Calculated properties

r²SCAN+rVV10 run on Al_3 cluster on monolayer MoTe2, most stable isomer not lying flat on the surface (remark: the program warned about an electronic state; the heaped form may be barely stable, or a saddle) finished: shortest Al-Al distance within the cluster = 2.54 Å, shortest distance to a surface Te atom = 2.75 Å, net Bader charge on the cluster = 0.74 e, net Hirshfeld spin moment on the cluster = 0.5 μB, adhesion energy against the free cluster frozen in this shape (positive if bound) = 1.12 eV